[LDA] NaCl-type lithium fluoride, (001) face, 13.7 Å thick: electron affinity = 0.86 eV [observed: LiF (Fm-3m): electron affinity 1 eV (nanostructure, 15 nm nanocrystalline film on Si(001), not epitaxial, (e)]
[r2SCAN+rVV10] α-tin monosulfide, two-dimensional crystal, layer count 1: electron affinity = 3.05 eV [observed: SnS (Pnma): electron affinity 3.65 eV (single crystal, 300 K, XPS and IPES)]
[optB88-vdW] ordered W0.5Mo0.5S2 [Pmma], two-dimensional crystal, layer count 1: electron affinity = 4.38 eV
[PBE] Li4CdP2 [R-3m], (11-20) face, 10.9 Å thick: electron affinity = 3.38 eV